Simulation summary

rhombohedral CoRh (R-3m, No. 166) / PBE / net spin moment 1.15 μ_B/atom
orthorhombic CaO6Ru2Sr (Imm2, No. 44) / PBE / net spin moment 0.39 μ_B/atom